First-principles data

[DFT-r2SCAN] RuOF (space group No. 14): electrons per atom (filled shells, Ru 4d) = 6.3, band centre from the Fermi level (filled shells, Ru 4d) = -2.67 eV, electrons per atom (filled shells, O 2p) = 4.7, band centre from the Fermi level (filled shells, O 2p) = -5.93 eV, electrons per atom (filled shells, F 2p) = 5.6, band centre from the Fermi level (filled shells, F 2p) = -6.80 eV
[DFT-r2SCAN] Ba2Pd6ZnGa (space group No. 12): electrons per atom (filled shells, Ga 4s) = 1.3, band centre from the Fermi level (filled shells, Ga 4s) = -6.59 eV, electrons per atom (filled shells, Ga 4p) = 2.2, band centre from the Fermi level (filled shells, Ga 4p) = -2.78 eV
[r2SCAN+rVV10] C16H15N3S2 (space group No. 2): electrons per atom (filled shells, C 2p) = 2.8, band centre from the valence band top (filled shells, C 2p) = -5.32 eV, electrons per atom (filled shells, H 1s) = 0.7, band centre from the valence band top (filled shells, H 1s) = -6.38 eV, electrons per atom (filled shells, N 2p) = 3.4, band centre from the valence band top (filled shells, N 2p) = -5.16 eV
[DFT-r2SCAN] MoRh6Zn (space group No. 123): electrons per atom (filled shells, Mo 4d) = 5.0, band centre from the Fermi level (filled shells, Mo 4d) = -3.37 eV, electrons per atom (filled shells, Rh 4d) = 8.2, band centre from the Fermi level (filled shells, Rh 4d) = -2.86 eV, electrons per atom (filled shells, Zn 3d) = 10, band centre from the Fermi level (filled shells, Zn 3d) = -6.97 eV
[r2SCAN+rVV10] Rb3USn2S6 (space group C2/m): electrons per atom (filled shells, Rb 4p) = 6.0, band centre from the valence band top (filled shells, Rb 4p) = -11.19 eV, electrons per atom (filled shells, U 6d) = 2.7, electrons per atom (filled shells, U 5f) = 2.8, band centre from the valence band top (filled shells, U 5f) = -1.11 eV, electrons per atom (filled shells, Sn 5s) = 1.9
[r2SCAN+U] Mn2Ti3Nb(PO4)6 (space group No. 146): electrons per atom (filled shells, Mn 3d) = 5.1, band centre from the valence band top (filled shells, Mn 3d) = -4.18 eV, electrons per atom (filled shells, Ti 3d) = 2.1, band centre from the valence band top (filled shells, Ti 3d) = -3.62 eV, electrons per atom (filled shells, Nb 4d) = 2.6, band centre from the valence band top (filled shells, Nb 4d) = -7.37 eV
[DFT-r2SCAN] Sc4CoRhCu2 (space group No. 166): electrons per atom (filled shells, Cu 3d) = 9.7, band centre from the Fermi level (filled shells, Cu 3d) = -3.40 eV
[DFT-r2SCAN] Y2Ni3Al9 (space group Cmcm): electrons per atom (filled shells, Y 4d) = 2.6, band centre from the Fermi level (filled shells, Y 4d) = -2.89 eV, electrons per atom (filled shells, Ni 3d) = 8.9, band centre from the Fermi level (filled shells, Ni 3d) = -2.94 eV, electrons per atom (filled shells, Al 3p) = 2.2, band centre from the Fermi level (filled shells, Al 3p) = -4.19 eV
[r2SCAN+rVV10] C17H13NO3 (space group No. 2): electrons per atom (filled shells, N 2p) = 3.6, band centre from the valence band top (filled shells, N 2p) = -3.92 eV
[DFT-r2SCAN] MnNi6In (space group P4/mmm): electrons per atom (filled shells, In 5p) = 2.6, band centre from the Fermi level (filled shells, In 5p) = -4.08 eV
[DFT-r2SCAN] ordered Ba0.25Sr0.75 (space group No. 166): electrons per atom (filled shells, Ba 5p) = 6.0, band centre from the Fermi level (filled shells, Ba 5p) = -14.59 eV
[r2SCAN+rVV10] Tl3YCl6 (space group C2): electrons per atom (filled shells, Tl 6s) = 1.9, band centre from the valence band top (filled shells, Tl 6s) = -2.87 eV, electrons per atom (filled shells, Tl 6p) = 0.7, electrons per atom (filled shells, Y 4d) = 1.6, electrons per atom (filled shells, Cl 3p) = 5.4, band centre from the valence band top (filled shells, Cl 3p) = -1.73 eV
[DFT-r2SCAN] Zr3Cu4Sn6 (space group I4/mmm): electrons per atom (filled shells, Zr 4d) = 3.3, band centre from the Fermi level (filled shells, Zr 4d) = -2.09 eV, electrons per atom (filled shells, Cu 3d) = 9.7, band centre from the Fermi level (filled shells, Cu 3d) = -3.54 eV, electrons per atom (filled shells, Sn 5s) = 1.4, band centre from the Fermi level (filled shells, Sn 5s) = -8.11 eV
[DFT-r2SCAN] EuHCl (space group P4/nmm): electrons per atom (filled shells, Cl 3p) = 5.4, band centre from the valence band top (filled shells, Cl 3p) = -5.88 eV
[DFT-r2SCAN] La4NiRh3 (space group No. 25): electrons per atom (filled shells, Rh 4d) = 8.4, band centre from the Fermi level (filled shells, Rh 4d) = -2.32 eV
[r2SCAN+rVV10] Ba2Sb2Se5 (space group No. 4): electrons per atom (filled shells, Ba 5p) = 6.0, band centre from the valence band top (filled shells, Ba 5p) = -13.01 eV, electrons per atom (filled shells, Sb 5s) = 1.8, band centre from the valence band top (filled shells, Sb 5s) = -8.84 eV, electrons per atom (filled shells, Sb 5p) = 2.7, electrons per atom (filled shells, Se 4p) = 4.8
[DFT-r2SCAN] LaMgSn (space group No. 194): electrons per atom (filled shells, Sn 5p) = 3.5, band centre from the Fermi level (filled shells, Sn 5p) = -1.99 eV
[DFT-r2SCAN] Hf3TiPt2N (space group Immm): electrons per atom (filled shells, N 2p) = 4.1, band centre from the Fermi level (filled shells, N 2p) = -5.02 eV
[DFT-r2SCAN] Nb2Cr2C3 (space group No. 12): electrons per atom (filled shells, Nb 4d) = 4.0, electrons per atom (filled shells, Cr 3d) = 5.0, band centre from the Fermi level (filled shells, Cr 3d) = -2.85 eV, electrons per atom (filled shells, C 2p) = 3.2, band centre from the Fermi level (filled shells, C 2p) = -4.73 eV
[DFT-r2SCAN] Ba2Ag3Zn4Ga (space group P-4m2): electrons per atom (filled shells, Ga 4s) = 1.7, band centre from the Fermi level (filled shells, Ga 4s) = -5.90 eV, electrons per atom (filled shells, Ga 4p) = 3.2, band centre from the Fermi level (filled shells, Ga 4p) = -2.21 eV
[DFT-r2SCAN] NbNiSb (space group Pnma): electrons per atom (filled shells, Sb 5p) = 3.5, band centre from the Fermi level (filled shells, Sb 5p) = -4.80 eV
[DFT-r2SCAN] PaPt3 (space group No. 194): electrons per atom (filled shells, Pa 6d) = 3.3, band centre from the Fermi level (filled shells, Pa 6d) = -4.21 eV, electrons per atom (filled shells, Pa 5f) = 1.7, band centre from the Fermi level (filled shells, Pa 5f) = -2.70 eV, electrons per atom (filled shells, Pt 5d) = 8.8, band centre from the Fermi level (filled shells, Pt 5d) = -3.83 eV
[DFT-r2SCAN] TiIr3Al2 (space group No. 123): electrons per atom (filled shells, Ti 3d) = 2.8, band centre from the Fermi level (filled shells, Ti 3d) = -2.72 eV, electrons per atom (filled shells, Ir 5d) = 8.1, band centre from the Fermi level (filled shells, Ir 5d) = -3.50 eV, electrons per atom (filled shells, Al 3p) = 2.2, band centre from the Fermi level (filled shells, Al 3p) = -5.02 eV
[r2SCAN+rVV10] BaRhSi (space group No. 129): electrons per atom (filled shells, Ba 5p) = 6.0, band centre from the Fermi level (filled shells, Ba 5p) = -14.09 eV, electrons per atom (filled shells, Rh 4d) = 8.4, band centre from the Fermi level (filled shells, Rh 4d) = -3.26 eV, electrons per atom (filled shells, Si 3p) = 3.1, band centre from the Fermi level (filled shells, Si 3p) = -3.07 eV
[DFT-r2SCAN] IrPdIn2 (space group No. 123): electrons per atom (filled shells, Ir 5d) = 8.2, band centre from the Fermi level (filled shells, Ir 5d) = -2.68 eV, electrons per atom (filled shells, Pd 4d) = 9.4, band centre from the Fermi level (filled shells, Pd 4d) = -3.49 eV, electrons per atom (filled shells, In 5s) = 1.0, band centre from the Fermi level (filled shells, In 5s) = -7.19 eV
[DFT-r2SCAN] Y5Ir4Cu (space group No. 123): electrons per atom (filled shells, Y 4d) = 2.1, band centre from the Fermi level (filled shells, Y 4d) = -2.70 eV, electrons per atom (filled shells, Ir 5d) = 8.1, band centre from the Fermi level (filled shells, Ir 5d) = -2.55 eV, electrons per atom (filled shells, Cu 3d) = 9.7, band centre from the Fermi level (filled shells, Cu 3d) = -3.01 eV
[DFT-r2SCAN] LaAgZnIn (space group No. 216): electrons per atom (filled shells, La 5d) = 2.7, band centre from the Fermi level (filled shells, La 5d) = -2.53 eV, electrons per atom (filled shells, La 4f) = 0.2, band centre from the Fermi level (filled shells, La 4f) = -1.83 eV, electrons per atom (filled shells, Ag 4d) = 9.7, band centre from the Fermi level (filled shells, Ag 4d) = -5.33 eV
[r2SCAN+rVV10] SbO2H5F6 (space group P-1): electrons per atom (filled shells, H 1s) = 0.4, band centre from the valence band top (filled shells, H 1s) = -6.09 eV, electrons per atom (filled shells, F 2p) = 5.6, band centre from the valence band top (filled shells, F 2p) = -2.05 eV
[r2SCAN+U] TlCu2F4 (space group No. 15): electrons per atom (filled shells, F 2p) = 5.7, band centre from the valence band top (filled shells, F 2p) = -5.14 eV
[r2SCAN+rVV10] C16H8F3I3N2 (space group No. 7): electrons per atom (filled shells, C 2p) = 2.7, band centre from the valence band top (filled shells, C 2p) = -5.31 eV, electrons per atom (filled shells, H 1s) = 0.7, band centre from the valence band top (filled shells, H 1s) = -6.20 eV, electrons per atom (filled shells, N 2p) = 3.6, band centre from the valence band top (filled shells, N 2p) = -4.01 eV
[r2SCAN+U] NaNpSnBr6 (space group No. 163): electrons per atom (filled shells, Br 4p) = 5.4, band centre from the valence band top (filled shells, Br 4p) = -2.58 eV
[r2SCAN+rVV10] C21H14N2O3 (space group No. 4): electrons per atom (filled shells, C 2p) = 2.7, band centre from the valence band top (filled shells, C 2p) = -5.31 eV, electrons per atom (filled shells, H 1s) = 0.7, band centre from the valence band top (filled shells, H 1s) = -6.10 eV, electrons per atom (filled shells, O 2p) = 4.4, band centre from the valence band top (filled shells, O 2p) = -4.65 eV